First-principles data

crystal  symmetry  system  method  remark  result
hafnium oxide  Pca2₁, #29  aluminum substituting for hafnium paired with fluorine substituting for oxygen, charge +1, spin 1/2, on the O site with 3 Hf at a mean 2.10 Å, about C1 symmetry, nucleus: O with 3 Hf at 2.01 to 2.21 Å, 2.78 Å from the atom with the most spin  HSE06  a lower, rearranged state exists; the electron may be partly the host's own  ¹⁷O A_iso -6.44 MHz; anisotropic ¹⁷O hyperfine coupling constant b (A∥ = a + 2b) -5.49 MHz; ¹⁷O NQCC 1.76 MHz; η_EFG 0.39; ∫(ρ↑ − ρ↓) dV over the atom's Voronoi cell 0.030 electrons; s-projected spin magnetization within the atom's PAW sphere 0.001 electrons
monoclinic zirconia  P2₁/c, #14  fluorine substituting for oxygen paired with germanium substituting for zirconium, charge 0, spin 1/2, on the O site with 3 Zr at a mean 2.09 Å, about C1 symmetry, nucleus: O with 1 Ge at 1.92 Å and 2 Zr at 2.09 to 2.11 Å, 1.92 Å from the atom with the most spin  DD-PBE0 on HSE06 geometries  this charge is never the stable one  ¹⁷O A_iso -36.2 MHz; anisotropic ¹⁷O hyperfine coupling constant b (A∥ = a + 2b) -13.2 MHz; ¹⁷O NQCC -3.06 MHz; ∫(ρ↑ − ρ↓) dV over the atom's Voronoi cell 0.081 electrons